Computed values

Task: estimate the PBE+D3(BJ) result for NbMoS4 (R3m) (+0.8% uniaxial strain along [1-100]).
Answer: unit-cell edge length a 3.245 Å, c lattice constant 35.19 Å, density 4.949 g cm⁻³, nearest-neighbor distance averaged over all atoms 2.431 Å, shortest S–neighbor distance in the first coordination shell 2.412 Å and longest S–X distance (X = first-shell neighbor) 2.456 Å

Q: What does EAM (force field) give for Zr2Al (I4/mcm) (+1.6% biaxial strain in the (001) plane, other dimensions held)?
A: The ΔE vs. the undeformed cell is 6.737 meV/atom and the mean in-plane stress (negative in compression) is 3.036 GPa.

Q: What does PET-MAD-S 1.6 (machine-learned potential) give for MgHg5S3Se3 (P3m1) (remark: without LO-TO splitting)?
A: The highest phonon wavenumber at q = 0 (without LO–TO splitting) is 300 cm^-1.

Q: What does rigid-ion Morse (force field) give for ordered Ba0.5Sr0.5TiO3 (P4mm, tetragonal) (-1.5% biaxial strain in the (001) plane) (remark: doubtful)?
A: The V/N is 12.3 Å³/atom.

Q: What does WC give for CuFe2O4 (Fd-3m, cubic)?
A: The electronic density of states near the Fermi level (within about 0.4 eV) is 0.768 states/eV per atom, the DOS spin polarization near EF is -89.59 % and the highest spin moment of any atom is 1.351 μ_B.

Task: estimate the GGA-PBE result for Sn7Ge (Cm).
Answer: V/N 35.4 Å³/atom

Task: estimate the r²SCAN result for a 2D sheet of AsNbTe4 (remark: doubtful: it includes the strain energy of another functional's geometry).
Answer: formation energy per atom -0.06 eV atom⁻¹

Task: estimate the LDA result for smithsonite (ZnCO3) (R-3c, rhombohedral).
Answer: hole conductivity effective mass (directional harmonic mean) 1.647 mₑ